Simulation summary

We ran DD-PBE0 on HSE06 geometries on P at the O position (PO) in monoclinic HfO₂ (space group #14) (charge 0, spin 1/2, on the O site with 3 Hf at a mean 2.08 Å, about C1 symmetry, nucleus: O with 4 Hf at 2.16 to 2.24 Å, 2.76 Å from the atom with the most spin) (remark: this charge is never the stable one) and found that its ¹⁷O Fermi contact term is -40.0 MHz, its oxygen-17 anisotropic hyperfine constant b, defined by A∥ = a + 2b is -10.4 MHz, its ¹⁷O nuclear quadrupole coupling e²Qq/h is -0.54 MHz and its spin density integrated over the atom's Voronoi cell is 0.077 electrons.
When Sb at the Al position (SbAl) in α-Al₂O₃ (space group #167) (charge -3, spin 1/2, about C1 symmetry, nucleus: O with 3 Al at 1.80 to 1.86 Å and 1 Sb at 2.12 Å, 2.12 Å from the atom with the most spin) is calculated with DD-PBE0 on HSE06 geometries (remark: this charge is never the stable one), the ¹⁷O Fermi contact term is -64.0 MHz, the oxygen-17 anisotropic hyperfine constant b, defined by A∥ = a + 2b is -10.9 MHz, the ¹⁷O nuclear quadrupole coupling e²Qq/h is -1.89 MHz and the spin density integrated over the atom's Voronoi cell is 0.078 electrons.
We ran r2SCAN on HSE06 geometries on a H–Hf defect pair (Hᵢ–Hf_Si) in alpha-quartz SiO₂ (charge 0, spin 1/2, about C1 symmetry, nucleus: O with 1 Si at 1.60 Å and 1 Hf at 1.93 Å, 2.43 Å from the atom with the most spin) (remark: this charge is never the stable one; in a test radical the isotropic part was over 25% off the all-electron value) and found that its ¹⁷O Fermi contact term is -11.9 MHz and its oxygen-17 anisotropic hyperfine constant b, defined by A∥ = a + 2b is -7.63 MHz.
When Cu at the Ti position (CuTi) in rutile TiO₂ (charge +2, spin 5/2, about C1 symmetry, nucleus: O with 2 Ti at 1.90 Å and 1 Cu at 1.95 Å, 1.95 Å from the atom with the most spin) is calculated with r2SCAN on HSE06 geometries (remark: a lower, rearranged state exists; in a test radical the isotropic part was over 25% off the all-electron value), the ¹⁷O Fermi contact term is -11.1 MHz and the oxygen-17 anisotropic hyperfine constant b, defined by A∥ = a + 2b is -4.44 MHz.